Computed values

Compound	Symmetry	Case	Functional	∫(ρ↑ − ρ↓) dV over the atom's Voronoi cell [electrons]
4H-SiC	-	Mg atom occupying a Si lattice site (MgSi), 4H polytype, charge 0, spin 1, on the quasi-cubic site of Si, about Cs symmetry, nucleus: C with 3 Si at 1.84 to 1.85 Å and 1 Mg at 2.11 Å, 3.47 Å from the atom with the most spin, mean of 2 alike	r2SCAN on HSE06 geometries	0.347
quartz (SiO₂)	P3₂21, trigonal	N interstitial (Nᵢ), charge 0, spin 1/2, about C1 symmetry, nucleus: Si with 4 O at 1.61 to 1.62 Å, 2.74 Å from the atom with the most spin	r2SCAN on HSE06 geometries	0.001
diamond cubic Si	Fd-3m	Ga on Si's site next to a vacancy of Si, charge -1, spin 1, about C3v symmetry, nucleus: Ga with 3 Si at 2.39 Å, part of the defect, 3.73 Å from the atom with the most spin	r2SCAN on HSE06 geometries	-0.011
monoclinic HfO2	P21/c	Si on Hf's site next to a vacancy of Hf, charge -3, spin 1/2, about C1 symmetry, nucleus: Hf with 7 O at 2.04 to 2.24 Å, 2.21 Å from the atom with the most spin	r2SCAN on HSE06 geometries	-0.010
beta-Si₃N₄	-	antisite N on the Si sublattice (NSi), charge 0, spin 1/2, about C1 symmetry, nucleus: Si with 4 N at 1.71 to 1.83 Å, 3.0 Å from the atom with the most spin	PBEsol on HSE06 geometries	0.009